First-principles data

Within HSE06+D3, Mo₃WTe₂S₂Se₄ (Pm, monoclinic) (4/4 SL) is found to have an average bond length from S to its 3 closest atoms of 2.402 Å and an average bond length from Te to its 3 closest atoms of 2.680 Å.